According to PBEsol, IrHo (space group Pm-3m, cubic) (remark: 4f moments left out) has an Ir spin magnetic moment ms of 0.00 Bohr magnetons.
According to HSE06+D3, rutile iridium oxide has an Ir spin magnetic moment ms of 0.42 Bohr magnetons.
At the AM05 level, cubic perovskite barium iridate shows an Ir spin magnetic moment ms of 0.00 Bohr magnetons.